Q: What does HSE06 give for a random alloy of ZrTeSe [P-3m1]?
A: The calculated min. direct Eg (sampled k-points) is 1.21 eV.

Q: What does HSE06 give for a random alloy of HfS0.481Te1.519 [P-3m1]?
A: The calculated min. direct Eg (sampled k-points) is 1.35 eV.